TiNi<sub>4</sub>Au in F-43m, #216, at 2.5 GPa / DFT-PBEsol / computed band gap 0.00 eV